{"compound": "Y4Ir3Pd", "space_group": "P4/mmm, No. 123", "method": "DFT (r2SCAN)", "real permittivity ε′ at 633 nm": -6.8, "dielectric loss factor ε″ at 633 nm wavelength": 10}
{"compound": "CaBiAuSe3", "space_group": "P2_1/m, No. 11", "method": "r2SCAN+rVV10", "real permittivity ε′ at 633 nm": 14, "dielectric loss factor ε″ at 633 nm wavelength": 5.6}
{"compound": "UCoSn", "space_group": "P-62m, No. 189", "method": "DFT (r2SCAN)", "real permittivity ε′ at 633 nm": 9.5, "dielectric loss factor ε″ at 633 nm wavelength": 27}
{"compound": "Hf6AuGa", "space_group": "Pm-3, No. 200", "method": "DFT (r2SCAN)", "real permittivity ε′ at 633 nm": -12, "dielectric loss factor ε″ at 633 nm wavelength": 30}
{"compound": "FeNi4Cu", "space_group": "Pmmm, No. 47", "method": "DFT (r2SCAN)", "real permittivity ε′ at 633 nm": -10, "dielectric loss factor ε″ at 633 nm wavelength": 25}
{"compound": "nickeline (NiAs)", "space_group": "P63/mmc", "method": "DFT (r2SCAN)", "real permittivity ε′ at 633 nm": -12, "dielectric loss factor ε″ at 633 nm wavelength": 17}
{"compound": "Sr2Sn2As2P", "space_group": "C2/m", "method": "r2SCAN+rVV10", "real permittivity ε′ at 633 nm": 9.5, "dielectric loss factor ε″ at 633 nm wavelength": 9.0}
{"compound": "Mg2RuGe", "space_group": "P63/mmc", "method": "DFT (r2SCAN)", "real permittivity ε′ at 633 nm": -2.9, "dielectric loss factor ε″ at 633 nm wavelength": 10}